Simulation summary

the sublimation 1/2 Mg2(C8H11N2)2(tBu)2(s) → MgC12H20N2(g) (C8H11N2 has SMILES CC(C)N=Cc1ccc[n-]1) (molecular crystal, sp. gr. P1̄, Z(primitive) = 1) was studied in r2SCAN-D4//rev-vdW-DF2 (remark: the same calculation in rev-vdW-DF2 missed its lab check on differences between like compounds), where its energy of sublimation in the static-lattice approximation equals 141.7 kJ/mol and its ΔH_sub(298 K) equals 137.5 kJ/mol.
An O atom (neighbours Zn at 1.93 Å (which has 4 O), Zn at 1.99 Å (4 O), In at 2.07 Å (6 O)) in amorphous In-Zn oxide (In:Zn = 5:1) (defect-free, quenched sample 2, 1 eV broadening, energy scale calibrated to ZnO's measured peak) was studied in r2SCAN with half a core hole (remark: not checked against measurements; a learned potential made the glass), where its peak absorption cross section at the oxygen K edge (1st peak out of 5) equals 0.94 Mb, its O K-edge XAS peak cross-section (peak 2 of 5) equals 1.11 Mb, its peak absorption cross section σ_peak at the oxygen K edge (3rd peak out of 5) equals 0.65 Mb, its O K-edge NEXAFS peak height (absolute cross section, 4th of 5 peaks) equals 0.50 Mb and its O K-edge NEXAFS peak height (absolute cross section, 5th of 5 peaks) equals 0.45 Mb.
Within r2SCAN+rVV10, a substrate-free ZrO₂ film 6 cation layers thick, cut parallel to the (1̄11) plane of the monoclinic P21/c crystal (clean surfaces, 2 La substituting for Zr and 1 O vacancy per 44 Å² cell, dopants in the subsurface (second) cation layer) (remark: not checked against measurements; includes a move of the O vacancy to the surface) is found to have a mean Δ bond vector, doped vs undoped, in cation layer 1 from the dopant-side face of 0.80 Å, a mean Δ bond vector, doped vs undoped, in cation layer 2 from the dopant-side face of 0.64 Å, a mean Δ bond vector, doped vs undoped, in cation layer 3 from the dopant-side face of 0.18 Å, a mean Δ bond vector, doped vs undoped, in cation layer 4 from the dopant-side face of 0.07 Å, a mean Δ bond vector, doped vs undoped, in cation layer 5 from the dopant-side face of 0.04 Å and a mean Δ bond vector, doped vs undoped, in cation layer 6 from the dopant-side face of 0.03 Å.
Within r2SCAN+rVV10, the reaction H(g) + H* → H2(g) (abstraction by a radical) at a surface N adatom on AlN(0001) 2×2 (N adatoms, H-covered) (1.00 nm² slab cell) is found to have a TS distance between the two H atoms that become bonded of 0.81 Å, a d(N–H) at the TS (bond cleaved) of 1.51 Å and a lower bound on the imaginary vibrational wavenumber of the transition state of 573 cm-1.
the third transition state in the aqueous cleavage of the Sn-O bond of SnF3-OSn(OH)3 (a cluster model of SnO2) by HF2⁻ (3 further explicit waters, etchant at 1 mol/L, a path on which the metal first binds the new group; at this point: Sn-O breaks) was studied in B3LYP-D4/C-PCM, where its r(Sn–O_leaving) equals 2.706 Å and its magnitude of the imaginary vibrational frequency equals 69 cm-1.
Within r2SCAN ΔSCF, a Be–Sc defect pair (Be_Si–Sc_Si) in 4H-silicon carbide (No. 186) (4H polytype, charge -1, on the Si site with 4 C at 1.88 to 1.89 Å, atom: C with 1 Be at 1.77 Å, 2 Si at 1.87 to 1.88 Å and 1 Sc at 2.21 Å, 1.8 Å from the defect) (remark: such values missed their lab check; HSE06 may give another structure) is found to have an initial-state C 1s binding-energy shift with respect to the corresponding site in the pristine crystal of 0.35 eV.
The reaction O-H* + WF6 → O-WF5* + HF (first ligand exchange) on hydroxylated rutile SnO₂ (110) surface with terminal and bridging OH densities of 4.7 and 4.7 nm⁻² respectively (1.29 nm² slab cell) was studied in ωB97M-V//r2SCAN+rVV10 (remark: not checked against measurements; sensitive to the slab's thickness), where its energy change on going from the separated reactants to the separated products equals -0.21 eV, its reaction energy for the lowest-energy site found, between separated reactants and separated products equals -0.56 eV, its reaction energy excluding product desorption (separated reactants to adsorbed products) equals -0.81 eV and its desorption energy of the volatile product equals 0.61 eV.
A surface Zr atom (bonded to 6 O, and to N of the adsorbate; 1.5 Å below the adsorbate-free surface's top heavy atom) beside intact adsorbed HNMe2 on hydroxylated monoclinic ZrO2(-111), with 4.5 bridging OH per nm² (coverage 0.75 per nm²) was studied in r2SCAN on r2SCAN+rVV10 geometries, where its net Bader charge of the zirconium atom in the ground state equals 2.64 e and its Bader charge on Zr in the core-hole state, including the charge of the hole equals 2.69 e.